When gaseous Lu(OH)2 (name: dihydroxolutetium) is calculated with G0W0@ωB97X-D3(BJ)//ωB97X-D3(BJ) (remark: not checked against measurements), the binding energy of occupied level 7 (counted from the highest, with levels of like energy grouped) is 16.0 eV, the binding energy of occupied level 8 (counted from the highest, with levels of like energy grouped) is 16.6 eV, the binding energy of occupied level 9 (counted from the highest, with levels of like energy grouped) is 29.1 eV and the binding energy of occupied level 10 (counted from the highest, with levels of like energy grouped) is 36.1 eV.

We ran rev-vdW-DF2 on arsenic atom replacing tungsten in a free-standing 2H-WSe2 monolayer (remark: such values missed their lab check) and found that its transition level above valence band (+1/0) is -0.03 eV, its transition level below conduction band (+1/0) is 1.63 eV, its transition level relative to the vacuum level (+1/0) is -5.34 eV, its transition level above valence band (0/-1) is 0.82 eV, its transition level below conduction band (0/-1) is 0.78 eV and its transition level relative to the vacuum level (0/-1) is -4.50 eV.

We ran r2SCAN+rVV10 on the band of the O-H stretch of hydrogen-bonded OH bonded to Ga and In (one mode per cell) at the reacting site after the step O-MoO2Cl* + H2O → O-MoO2(OH)* + HCl (earlier: MoO2Cl2 binds at O-H and loses Cl as HCl) on OH-terminated amorphous InGaZnO4 (6.9 OH nm⁻²) (computational cell 1.2 nm² in area) (remark: one small patch, and a learned potential made the glass; the product may have lower forms) and found that its mean length of the stretching bonds is 0.972 Å, its Cartesian force constant between the bond's two atoms (along the bond) is 44.8 eV/Å² and its hydrogen-bond length from H to O is 2.03 Å.

We ran HSE on substitutional Li on the Be site neighboring the Be vacancy in wurtzite beryllium monoxide (ground-state configuration in each charge state) (remark: the pair may not be bound; not checked against measurements) and found that its lowest principal value of the elastic dipole (positive if it expands the crystal) (charge -2, Fermi level at the valence band top) is -1.1 eV, its middle principal value of the elastic dipole (positive if it expands the crystal) (charge -2, Fermi level at the valence band top) is 20.4 eV and its highest principal value of the elastic dipole (positive if it expands the crystal) (charge -2, Fermi level at the valence band top) is 20.5 eV.

When substitutional Zn on the N site in Ta5N6 (space group P63/mcm, #193) is calculated with r²SCAN (remark: not checked against measurements; the ideal crystal is unstable in this method), the solution energy (against bulk Zn and N2) is 3.86 eV.

We ran optB88-vdW//rev-vdW-DF2 on the C2H5 adsorbate on Ir(111) precovered with ethylcyclopentadienyl at an areal density of 1.9 nm⁻² (slab area 1.61 × 10⁻¹⁴ cm² per cell) (remark: the same calculation in rev-vdW-DF2 missed its lab check on clean surfaces) and found that its formation energy (against CH4(g) and H2(g)) is 0.71 eV.

When H at an interstitial site in gallium monophosphide (spin-polarized, total moment 1 μB at charge state 0 and 0 μB at charge state -1, not the lowest-energy structure but a metastable one at charge state 0) is calculated with HSE (remark: one charge is never the lowest (negative U); such values missed their lab check), the emission width at 0 K (electron capture at charge 0) is 0.14 eV and the emission width at 0 K (hole capture at charge -1) is 0.16 eV.

When the gas-phase ligand exchange Mo(CH2CHCH2)Cp(CO)2 + Al(C2H5)3 → Mo(C2H5)Cp(CO)2 + Al(CH2CHCH2)(C2H5)2 is calculated with transition-state theory with Eckart tunneling on r2SCAN-D4//ωB97X-D3(BJ) (remark: not checked against measurements), the log10 of the rate constant in cm³ molecule⁻¹ s⁻¹ (100 °C, high-pressure limit) is -30.3, the log10 of the rate constant in cm³ molecule⁻¹ s⁻¹ (200 °C, high-pressure limit) is -27.3, the log10 of the rate constant in cm³ molecule⁻¹ s⁻¹ (300 °C, high-pressure limit) is -25.3 and the log10 of the rate constant in cm³ molecule⁻¹ s⁻¹ (400 °C, high-pressure limit) is -23.8.

When an O atom (bonded to 3 In and 1 Zn; 3.34 Å from the defect) at an O vacancy holding one H (charge -1; as H on metal; the missing O was bonded to 4 In; nearest metals In at 1.9 Å, In at 2.1 Å, In at 2.4 Å, In at 2.9 Å and Ga at 3.5 Å) in amorphous In-Ga-Zn oxide (In:Ga:Zn = 3:2:1) is calculated with r²SCAN (remark: such values missed their lab check; a learned potential made the glass; it may ionize in a larger cell; metals trap two of the electrons, and in HSE06 such forms are almost never as stable as charge +1), the quadrupole coupling C_Q of ¹⁷O is 1.05 MHz and the field-gradient asymmetry η is 0.54.

We ran transition-state theory on r2SCAN+rVV10 with PBEsol's prefactor on a single Ni adatom at a square-microfacet (A-type) step on the Hf(0001) surface (remark: this method missed its lab check on barriers; the slab's magnetism may be an artefact) and found that its rate per path of hopping along the step's foot (25 °C) is 4.6 s⁻¹, its rate per path of hopping along the step's foot (100 °C) is 1100 s⁻¹, its rate per path of hopping along the step's foot (250 °C) is 620000 s⁻¹ and its rate per path of hopping along the step's foot (400 °C) is 2e+07 s⁻¹.

When N on O's site next to N on O's site in MgO (space group Fm-3m) (charge +1, spin 1/2, about D2h symmetry, nucleus: Mg with 5 O at 2.07 to 2.12 Å and 1 N at 2.25 Å, 2.25 Å from the atom with the most spin, mean of 4 alike) is calculated with DD-PBE0 on HSE06 geometries (remark: this charge is never the stable one; the isotropic part lacks core polarization), the isotropic ²⁵Mg hyperfine coupling a is -7.83 MHz and the axial ²⁵Mg hyperfine coupling b (A∥ = a + 2b) is -1.13 MHz.

When an O atom (bonded to C; accepting an H bond from O) of intact adsorbed CO2 on hydroxylated monoclinic HfO2(001) surface (7.6 bridging OH/nm²) (adsorbed at an areal density of 0.95/nm²) is calculated with PBEsol ΔSCF on r2SCAN+rVV10 geometries (remark: its lab check passed, but had no case like this; a bond of the surface opens), the core-level O 1s binding energy (from the vacuum level of the adsorbate-free surface, calibrated to one measured line) is 536.33 eV and the core-level O 1s binding-energy shift (relative to the substrate's own line) is 0.92 eV.